First-principles data

Calculations on a neutral vacancy on the O sublattice (VO) in triclinic K2Ba8O10 (P1) (O-rich growth conditions) with r²SCAN+rVV10 yield a formation energy of 1.0 eV.

Calculations on orthorhombic Ni5ThSi3(111) surface (Cmcm) (spin-unpolarized) with r²SCAN yield a surface energy of 2.1 J/m².

With r²SCAN+rVV10, we obtain for tetragonal ordered Mg0.4Hg0.6S (I-4m2) a volume of 24 Å³ per atom.

Calculations on C14 YOs2 (P63/mmc) with r²SCAN+rVV10 yield a density of 14.66 g/cm³, an energy above competing phases of -205 meV/atom, a cohesive energy of 7.49 eV/atom and a states at Fermi level of 1.00 per eV per atom.

Calculations on rhombohedral Sn7In6(02-21) surface (R-3m) with RPBE yield a surface energy of 0.2 J/m².

Calculations on rhombohedral Sb3AsTe3 (R3m) with r²SCAN+rVV10 yield a bulk modulus of 40 GPa.

With r²SCAN, we obtain for Th3Pd5-type Er3Si5(11-20) surface a surface energy of 1.1 J/m².

Calculations on the (100) surface of Tm3InN (Pm-3m) with r²SCAN yield a surface energy of 1.3 J/m².